We ran GGA-PBEsol on AlZnScO$_{4}$(11-20) [No. 160] (4.8 Å thin film) and found that its mean nearest-neighbour (NN) spacing is 1.870 Å, its separation of the film's two opposite outermost atomic planes is 3.425 Å and its separation of the closest pair of atoms is 1.776 Å.
When a sheet of Sb2Se2Te (under -1.6% of biaxial strain in its plane) is calculated with DFT-LDA (remark: doubtful), the electron affinity χ is 4.66 eV.
When monoclinic KH$_{2}$N [No. 11] is calculated with GGA-PBE, the average nearest-neighbor distance around N (CN = 2) is 1.032 Å.
We ran GGA-PBE on Sn substituting for In in InGaPAs [Pmm2] (under -1% of biaxial strain in the (001) plane ({001} on the underlying tetragonal axes), 1 in 8) and found that its cell length a is 4.070 Å, its b-axis lattice constant is 4.097 Å, its c lattice constant is 5.978 Å, its ⟨d⟩ from the doped site to its 4 NNs is 2.615 Å and its ΔV$_{atom}$/V$_{atom}$ is 0.682 %.
We ran BLYP on a (001) film of CoCu2 (about 11 Å thick, with Ru for the outermost Cu) and found that its magnetic moment per atom is 0.02 Bohr magnetons per atom.
We ran GGA-PBEsol on Sc$_{2}$O$_{3}$(11-20) [No. 160] (8.5 Å thin film) and found that its mean nearest-neighbour (NN) spacing is 1.984 Å, its separation of the film's two opposite outermost atomic planes is 7.372 Å and its separation of the closest pair of atoms is 1.927 Å.
We ran GLLB-SC on Nb$_{2}$O$_{5}$ [No. 11] and found that its calculated electronic band gap is 5.06 eV. Measurements on Nb2O5 (phase not stated) find a band gap of 3.4 eV (n-type).
When NiBrI [R3m] is calculated with rev-vdW-DF2, the cell length a is 3.797 Å and the c lattice constant is 18.35 Å.
We ran r²SCAN on NiAs-type CuSn(10-10) (3.5 Å thin film) and found that its density of electronic states g(E) within roughly 0.2 eV on either side of the Fermi level is 0.490 states/eV per atom.
When wurtzite SiC(11-20) (d$_{slab}$ = 4.6 Å, hydrogen termination) is calculated with GGA-PBEsol, the calculated electronic band gap is 3.49 eV. When bulk SiC (2H, P63mc) is measured, the band gap is 3.3 eV (298 K, indirect, approximate).
When PbBr$_{2}$ [No. 164] is calculated with rev-vdW-DF2, the formation energy per atom is -1.14 eV atom⁻¹. Experiment gives PbBr2 (orthorhombic, Pnma) a formation enthalpy of -278.7 kJ/mol (298 K).
When Ga$_{Ge}$ in GePbCSn [No. 160] (Ga doping level: 14.3%) is calculated with rev-vdW-DF2, the density of electronic states g(E) within roughly 0.4 eV on either side of the Fermi level is 0.241 states/eV per atom.
We ran PBE+D3(BJ) on neutral F$_{i}$ in GeSi$_{5}$N$_{8}$ [No. 6] (supercell of 28 atoms) (remark: doubtful: the run may have ended in a false, metastable or unconverged electronic or spin state) and found that its calculated largest eigenvalue gap in the neighborhood of the Fermi level is 3.972 eV and its calculated energy of the lowest unoccupied state relative to the highest occupied state is 0.000 eV.
We ran GGA-PBEsol on Co$_{Ir}$ in A15 IrTi$_{3}$ (site fraction 1/8) and found that its cell length a is 4.939 Å, its ⟨d⟩ from the doped site to its 12 NNs is 2.736 Å and its ΔV$_{atom}$/V$_{atom}$ is -0.707 %.
We ran r2SCAN+rVV10 on neutral C$_{i}$ in Ti$_{2}$Hf$_{2}$C$_{3}$N [No. 166] (32-atom supercell, elemental reference states) (remark: doubtful: it includes the strain energy of another functional's geometry) and found that its defect formation energy is 4.45 eV.
When a sheet of NbWSe4 [C2/m] (1 layer) is calculated with PBE+D3(BJ), the formation energy per atom is -0.58 eV atom⁻¹.
When NbAs$_{2}$(100) [No. 12] (16.3 Å thin film) is calculated with GGA-PBE (remark: doubtful: it includes the strain energy of another functional's geometry), the γ$_{surf}$ is 1.43 J/m².
We ran GGA-PBEsol on Zn$_{In}$ in InP [No. 119] (+2% biaxial strain in the (001) plane, 1/16 doping) (remark: doubtful) and found that its energy of substitution is 0.60 eV.
When AlInCdO$_{4}$ [No. 160] is calculated with MS2, the calculated largest eigenvalue gap in the neighborhood of the Fermi level is 1.065 eV and the calculated energy of the lowest unoccupied state relative to the highest occupied state is 1.065 eV.
When the (010) surface of Te2GeO6 [P21/c] (10.3 Å film) is calculated with PBE+D3 (remark: doubtful: it includes the strain energy of another functional's geometry), the γ$_{surf}$ is 0.95 J/m².
When Zn$_{3}$Mg$_{4}$O$_{7}$ [No. 12] is calculated with r²SCAN, the separation of the closest pair of atoms is 2.089 Å.
We ran MACE-MPA-0 (machine-learned potential) on Bi$_{3}$SbPO$_{4}$Cl [No. 8] and found that its cell volume per atom is 20.1 Å^3/atom.
When neutral V$_{Fe}$ in FeCo [No. 123] (in-plane strain: -3.6% biaxial, plane: (001), cell size: 32 atoms, μ_Co at the Co-rich limit) is calculated with GGA-PBEsol, the defect formation energy is 1.61 eV.
When AuNiMn$_{2}$(110) [No. 123] (4.2 Å thin film) is calculated with GGA-PBE, the calculated electronic band gap is 0.00 eV.
We ran PBE0 on Mo$_{3}$WS$_{5}$Se$_{3}$ [No. 8] and found that its calculated largest eigenvalue gap in the neighborhood of the Fermi level is 2.034 eV and its calculated energy of the lowest unoccupied state relative to the highest occupied state is 2.034 eV.
When GaAl$_{3}$Cd$_{2}$S$_{8}$ [No. 5] is calculated with SevenNet-0 (machine-learned potential), the formation energy per atom is -0.91 eV atom⁻¹.
We ran GGA-PBEsol on Ga$_{2}$Al$_{2}$PAs$_{2}$Sb [No. 8] and found that its calculated density is 4.372 g/cc, its mean nearest-neighbour (NN) spacing is 2.432 Å, its cell length a is 13.44 Å, its b-axis lattice constant is 4.053 Å, its c lattice constant is 7.022 Å and its lattice parameter β (conventional cell) is 99.98 deg.
When Mn substituting for Ti in TiMoN2 [P63/mmc] (1 in 8) is calculated with GGA-PBEsol (remark: doubtful), the energy of substitution is 1.77 eV.
We ran GGA-PBE on Zn$_{4}$SO$_{3}$ [No. 156] and found that its formation energy per atom is -1.24 eV atom⁻¹.
When neutral Cr$_{Mo}$ (site 1 of 2) in CrMo$_{3}$N$_{4}$ [No. 187] (supercell of 32 atoms) is calculated with GGA-PBE (remark: doubtful), the average outward displacement of the defect's nearest neighbors is -0.034 Å and the largest atomic shift in the host crystal is 0.042 Å.
When Sb$_{Zn}$ in ZnCdSeTe [No. 160] (site fraction 1/7) is calculated with HSEsol (remark: doubtful), the calculated largest eigenvalue gap in the neighborhood of the Fermi level is 1.084 eV and the M$_{tot}$ per cell is 1 Bohr magnetons.
We ran r2SCAN+SOC on neutral Si$_{i}$ in GeSiCSn [No. 6] (24-atom supercell, elemental reference states) (remark: doubtful: it includes the strain energy of another functional's geometry) and found that its defect formation energy is 4.41 eV.